According to PBEsol on HSE06 geometries, the complex formed by Sn on the Ga site and a Ga vacancy in gallium nitride (charge +1, spin 3/2, about Cs symmetry, nucleus: Ga with 4 N at 1.93 to 1.94 Å, 1.94 Å from the atom with the most spin, mean of 2 alike) (remark: the ground state is unsure) has a ⁶⁹Ga nuclear quadrupole coupling eQV_zz/h of 7.62 MHz and a Voronoi spin population of the atom of 0.002 electrons.

According to DD-PBE0 on HSE06 geometries, Ca on the Ga site in β-gallium oxide (charge 0, spin 1/2, on the Ga site with 6 O at a mean 2.00 Å, about C1 symmetry, nucleus: Ga with 6 O at 1.93 to 2.08 Å, 3.51 Å from the atom with the most spin) has a ⁶⁹Ga nuclear quadrupole coupling eQV_zz/h of 8.26 MHz and a Voronoi spin population of the atom of -0.001 electrons.